When HfTi5Fe4Cu2 in I4/mmm, tetragonal is calculated with MACE-MPA-0 (machine-learned potential) (remark: without LO-TO splitting), the highest Γ-point phonon frequency is 268 1/cm.

We ran MACE-MPA-0 (machine-learned potential) on In4SiO8 in C2/m (remark: without LO-TO splitting) and found that its highest Γ-point phonon frequency is 847 1/cm.

When Pd3In2 in P-3m1, trigonal is calculated with PET-OMat-S (machine-learned potential) (remark: without LO-TO splitting), the highest Γ-point phonon frequency is 174 1/cm.

We ran PBEsol+U on Cs2CeCl6 in Fm-3m, cubic (remark: without LO-TO splitting) and found that its highest Γ-point phonon frequency is 284 1/cm.

When Tl2SnCl6 in Fm-3m (-0.75% biaxial strain in the (001) plane) is calculated with DFT (PBEsol) (remark: without LO-TO splitting), the highest Γ-point phonon frequency is 307 1/cm.

When ZnGaAlSe4 in I-4, tetragonal is calculated with MACE-MPA-0 (machine-learned potential) (remark: without LO-TO splitting), the highest Γ-point phonon frequency is 337 1/cm.

We ran DFT (PBEsol) on Cs2KHS2O8 in C2/m, monoclinic (remark: without LO-TO splitting) and found that its highest Γ-point phonon frequency is 1523 1/cm.

We ran DFT (PBEsol) on BeHg2ZnTe4 in R3m, rhombohedral (remark: without LO-TO splitting) and found that its highest Γ-point phonon frequency is 458 1/cm.

We ran HSE06+D3(BJ) on C2H2N6O4 in P2_1/c, monoclinic (at 6 GPa) (remark: without LO-TO splitting) and found that its highest Γ-point phonon frequency is 3254 1/cm.

We ran SevenNet-0 (machine-learned potential) on Ba2CaTaS6 in C2/m, monoclinic (remark: without LO-TO splitting) and found that its highest Γ-point phonon frequency is 399 1/cm.

When MoAg in Pm-3m, cubic is calculated with MACE-MPA-0 (machine-learned potential) (remark: without LO-TO splitting), the highest Γ-point phonon frequency is 175 1/cm.

We ran PET-OMat-S (machine-learned potential) on Pt5NiZn4 in P4/mmm, tetragonal (remark: without LO-TO splitting) and found that its highest Γ-point phonon frequency is 216 1/cm.

When Ba4Pd4Li3CdZn4 in R3m, rhombohedral is calculated with DFT (PBEsol) (remark: without LO-TO splitting), the highest Γ-point phonon frequency is 344 1/cm.

We ran MACE-MPA-0 (machine-learned potential) on Co2RhAl in P4/mmm (remark: without LO-TO splitting) and found that its highest Γ-point phonon frequency is 303 1/cm.

When Pd2HfGe2 in I4/mmm is calculated with SevenNet-l3i5 (machine-learned potential) (remark: without LO-TO splitting), the highest Γ-point phonon frequency is 330 1/cm.

When RuPtPdCu in F-43m, cubic is calculated with DFT (PBEsol) (remark: without LO-TO splitting), the highest Γ-point phonon frequency is 186 1/cm.